Compound  Space group  System  Method  Remark  Result
MnCrSnO6  P42nm  -  r²SCAN+U  -  Mn phonon band center 326 cm⁻¹; Cr phonon band center 323 cm⁻¹; Sn phonon band center 208 cm⁻¹; O phonon band center 473 cm⁻¹
Na3AgS2  Ibam, #72  electrons in the conduction band  HSE06 + spin-orbit coupling  -  Seebeck coefficient (1e+18 cm⁻³ doping, 300 K) -374 uV/K; Seebeck coefficient (1e+19 cm⁻³ doping, 300 K) -186 uV/K; Seebeck coefficient (1e+20 cm⁻³ doping, 300 K) -56 uV/K
SrSc2O4  Cmcm, #63  p-type transport  HSE06 + spin-orbit coupling  -  Seebeck coefficient (1e+18 cm⁻³ doping, 900 K) 852 uV/K; Seebeck coefficient (1e+19 cm⁻³ doping, 900 K) 654 uV/K; Seebeck coefficient (1e+20 cm⁻³ doping, 900 K) 456 uV/K; Seebeck coefficient (1e+21 cm⁻³ doping, 900 K) 259 uV/K
La2O(CN2)2  C2/c, #15  electrons in the conduction band  r²SCAN + spin-orbit coupling  -  Seebeck coefficient (1e+18 cm⁻³ doping, 600 K) -716 uV/K; Seebeck coefficient (1e+19 cm⁻³ doping, 600 K) -517 uV/K; Seebeck coefficient (1e+20 cm⁻³ doping, 600 K) -321 uV/K; Seebeck coefficient (1e+21 cm⁻³ doping, 600 K) -139 uV/K
BaAgF4  I4/mcm, #140  -  r2SCAN  -  rms atomic displacement of silver per Cartesian direction at 0 K 0.043 Å; rms atomic displacement of barium per Cartesian direction at 0 K 0.039 Å; rms atomic displacement of fluorine per Cartesian direction at 0 K 0.075 Å
AgAl5Se8  P-42m, #111  -  r²SCAN and r²SCAN+rVV10  -  maximum Pockels coefficient r_max 1.61 pm/V; largest EO figure of merit n³r 21.6 pm/V; largest n³r divided by the dielectric constant along the field 2.70 pm/V
Pd5HgAs  P4/mmm, #123  -  PBEsol + spin-orbit coupling  -  phonon energy at which the cumulative resistivity at 77 K reaches 50% of its total 12 meV
In2VO5  Pna2_1, #33  -  PBEsol+U  without LO-TO splitting  highest Γ-point phonon frequency 769 cm⁻¹
ZrCu2Zn  Fm-3m, #225  -  r2SCAN  -  highest phonon energy ħω_max 29 meV
Mn3(PO4)2  P21/c  at 300 K  r²SCAN+U  -  frequency below which phonons contribute 50% of κL 64 cm⁻¹; frequency below which phonons contribute 90% of κL 238 cm⁻¹
HfCl4  P2/c, #13  calculated at 300 K  r²SCAN+rVV10  -  κL along a in a single 100 nm grain 0.46 W/(m K); lattice thermal conductivity along the b axis within a single 100 nm grain 0.46 W/(m K); intragrain lattice thermal conductivity along c for a grain size of 100 nm 0.97 W/(m K)
Ba(BF4)F  Pmn2_1, #31  -  r2SCAN  -  NLO coefficient d_powder 0.13 pm/V; max. d_SHG (all polarizations parallel) 0.27 pm/V; nonlinear optical Miller delta δM 0.089 pm/V
Co3FeS4  P-43m, #215  -  r²SCAN+U and HSE06  -  highest LO frequency of the IR-active modes 373 cm⁻¹
Sr3Fe2O4Cl2  I4/mmm, #139  calculated at 300 K  r²SCAN+U  -  median phonon group velocity (heat-carrying modes, minimum-κ direction) 1.5 km/s; median phonon lifetime (heat-carrying modes, minimum-κ direction) 8.1 ps
Zn4Ta2O9  P-3c1, #165  -  r2SCAN  -  Zn phonon band center 167 cm⁻¹; Ta phonon band center 178 cm⁻¹; O phonon band center 442 cm⁻¹
RbCdCl3  Pnma  -  r²SCAN+rVV10 and r²SCAN  -  wavenumber ν̃ of the most intense IR line 163 cm⁻¹; infrared intensity IIR of the strongest IR-active phonon 114 km/mol; infrared intensity sum 555 km/mol; highest LO frequency of the IR-active modes 258 cm⁻¹